DFT results

- ordered Sc2Te0.75Se2.25 (C2): hybrid DFT (HSE06) density 4.705 g/cm³, mean distance to the nearest neighbour 2.709 Å, lattice constant a 11.11 Å, lattice constant b 7.867 Å, lattice constant c 12.94 Å, β of the conventional cell 114.9 °
- Tl6AsPO8 (P3): hybrid DFT (HSE06) density 6.721 g/cm³, mean distance to the nearest neighbour 1.955 Å, lattice constant a 8.954 Å, lattice constant c 5.196 Å, mean distance from P to its 4 nearest neighbours 1.544 Å, mean distance from As to its 4 nearest neighbours 1.701 Å
- copper silver antimonide CuAgSb2 (Pm): DFT-PBEsol density 8.570 g/cm³, mean distance to the nearest neighbour 2.705 Å, mean distance from Ag to its 9 nearest neighbours 2.860 Å, mean distance from Cu to its 9 nearest neighbours 2.853 Å
- Sr2La2CoTe2O12 (R-3): hybrid DFT (HSE06) (remark: doubtful: two programs disagree under PBEsol) density 6.385 g/cm³, lattice constant a 5.656 Å
- palladium platinum silicide PdPt3Si8 (C2/m): DFT (r2SCAN) density 7.953 g/cm³, mean distance to the nearest neighbour 2.394 Å, lattice constant a 11.31 Å, lattice constant b 5.613 Å, lattice constant c 8.264 Å, β of the conventional cell 133.2 °
- zinc metasilicate (Pnma): DFT-PBEsol density 5.647 g/cm³, mean distance to the nearest neighbour 1.836 Å, lattice constant a 4.919 Å, lattice constant b 7.010 Å, lattice constant c 4.825 Å, mean distance from Si to its 6 nearest neighbours 1.807 Å; vs lab value: ZnSiO3 (ilmenite, R-3): density 5.253 g/cm³ (X-ray density, powder X-ray diffraction)
- Hg2MgZn7Se2Te8 (Cm): DFT-PBEsol density 6.010 g/cm³, mean distance to the nearest neighbour 2.605 Å, lattice constant a 35.37 Å, lattice constant b 4.322 Å, lattice constant c 7.472 Å, β of the conventional cell 94.10 °
- manganese silver indium sulfide MnAgIn2S4 (I-42m): DFT-PBEsol density 4.606 g/cm³, mean distance to the nearest neighbour 2.407 Å, lattice constant a 5.779 Å, lattice constant c 11.24 Å, mean distance from S to its 4 nearest neighbours 2.483 Å
- YScZr6Cu4 intermetallic (I4mm): DFT (r2SCAN) density 6.510 g/cm³, mean distance to the nearest neighbour 2.858 Å, lattice constant a 4.569 Å, lattice constant c 22.86 Å, mean distance from Sc to its 13 nearest neighbours 3.188 Å, mean distance from Y to its 13 nearest neighbours 3.189 Å
- LiNi2Cu9 intermetallic (P-3m1): DFT (r2SCAN) density 8.570 g/cm³, mean distance to the nearest neighbour 2.487 Å, lattice constant a 5.017 Å, lattice constant c 6.188 Å, mean distance from Li to its 12 nearest neighbours 2.526 Å, mean distance from Ni to its 12 nearest neighbours 2.509 Å
- Hf6MnAsP (P-6): DFT-PBEsol density 12.69 g/cm³, mean distance to the nearest neighbour 2.661 Å, lattice constant a 7.303 Å, lattice constant c 3.490 Å, mean distance from As to its 9 nearest neighbours 2.841 Å, mean distance from P to its 9 nearest neighbours 2.769 Å
- Nb4Pt5 intermetallic (I4/mmm): DFT (r2SCAN) density 15.24 g/cm³, mean distance to the nearest neighbour 2.784 Å, lattice constant a 8.755 Å, lattice constant c 3.829 Å, mean distance from Nb to its 12 nearest neighbours 2.867 Å
- MoOI4 (P1): r2SCAN+rVV10 density 5.604 g/cm³, mean distance to the nearest neighbour 2.436 Å, mean distance from I to its nearest neighbour 2.713 Å
- Y3LuS4Te2 (C2): DFT (r2SCAN) density 4.604 g/cm³, mean distance to the nearest neighbour 2.763 Å, lattice constant a 6.768 Å, lattice constant b 13.39 Å, lattice constant c 6.766 Å, β of the conventional cell 104.0 °
- Zr2TaSe4STe (Cm): r2SCAN+D3(BJ) density 6.209 g/cm³, mean distance to the nearest neighbour 2.618 Å, lattice constant a 19.17 Å, lattice constant b 3.674 Å, lattice constant c 6.372 Å, β of the conventional cell 90.41 °
- Ba2Y2SbAs (Cmcm): DFT (r2SCAN) density 5.286 g/cm³, mean distance to the nearest neighbour 3.261 Å, lattice constant a 6.758 Å, lattice constant b 17.68 Å, lattice constant c 6.828 Å, mean distance from As to its 4 nearest neighbours 3.089 Å